Calculated properties

* GaN, beryllium–germanium complex (Be(Ga)–Ge(Ga)), charge state 0: DFT (r2SCAN) average net Bader charge of 2 gallium atoms at a distance of 3.5 Å from the defect centre 1.61 e, Q_Ga (Bader, single atom at r = 3.9 Å from the defect centre) 1.61 e, average net Bader charge of 2 gallium atoms at a distance of 4.5 Å from the defect centre 1.60 e, Q_N (Bader, single atom at r = 4.6 Å from the defect centre) -1.61 e, Q_Ga (Bader, single atom at r = 4.6 Å from the defect centre) 1.61 e
* GaAs, arsenic–boron complex (As(Ga)–B(Ga)), charge state 0: DFT (r2SCAN) Q_Ga (Bader, single atom at r = 6.3 Å from the defect centre) 0.66 e